First-principles data

low-density amorphous InGaZnO4 (5.24 g/cm³) with one O atom replaced by N, EF = E_CBM, μ referenced to ½N2 and ½O2 by HISS (remark: a learned potential made the glass; not checked against measurements, and a related check on crystals missed; a single hole may be bound too weakly) → σ(E_f) over sites, q = 0 0.19 eV
surface-bound C2H5 on the (110) facet of molybdenum, in-plane cell area 1.12 nm² by rev-vdW-DF2 (remark: a forced packing, past saturation) → WF at 9.8 per nm² 3.15 eV, layer-averaged Bader charge of the adsorbates at a surface density of 9.8 nm⁻² -0.48 e
the gas-phase dissociative electron attachment e⁻ + Mg(allyl)2 → Mg(allyl)⁻ + allyl by B2GP-PLYP-D3(BJ)//ωB97X-D3(BJ) (remark: not checked against measurements) → minimum energy thermochemically required for the reaction at 0 K 1.20 eV
(-111)-oriented monoclinic HfO2 after surface hydroxylation (2.3 × 10¹⁴ terminal and 2.3 × 10¹⁴ bridging OH groups/cm²), C atom (bonded to 2 F and C) of intact adsorbed hexafluorobutadiene, θ = 0.76 nm⁻² by HSE06 ΔSCF on r2SCAN+rVV10 geometries (remark: not checked against measurements; a bond of the surface opens) → C 1s core-electron binding energy shift (ΔCEBE) relative to C bound to 2 F and C in an isolated C4F6 molecule -1.62 eV